- a-InGaZnO4 cooled at a rate of 3 × 10¹² K/s, H atom (neighbours Zn at 1.82 Å (which has 4 O); nearest O at 2.52 and 2.54 Å) with the most spin in its sphere at interstitial H (charge 0; as H on metal; nearest metals Zn at 1.8 Å, Ga at 2.7 Å, Zn at 2.8 Å, Ga at 3.1 Å and Ga at 3.2 Å): DFT (r2SCAN) (remark: a learned potential made the glass; this form is never the stable one in HSE06) isotropic hyperfine constant A_iso of ¹H 1157 MHz, principal ¹H hyperfine coupling constant of least magnitude 1154 MHz, principal hyperfine parameter A_ii of ¹H (second largest in magnitude) 1156 MHz, principal value of A(¹H) with the largest magnitude 1159 MHz
- amorphous Ga2O3 (a-Ga2O3), H atom (no metal; nearest O at 2.28 and 2.31 Å) with the most spin in its sphere at interstitial H (charge 0; as unbonded H; nearest metals Ga at 2.4 Å, Ga at 2.4 Å, Ga at 2.5 Å, Ga at 2.7 Å and Ga at 3.0 Å): LAK on r2SCAN geometries (remark: a learned potential made the glass; this form is never the stable one in HSE06) isotropic hyperfine constant A_iso of ¹H 1321 MHz, principal ¹H hyperfine coupling constant of least magnitude 1314 MHz, principal hyperfine parameter A_ii of ¹H (second largest in magnitude) 1322 MHz, principal value of A(¹H) with the largest magnitude 1326 MHz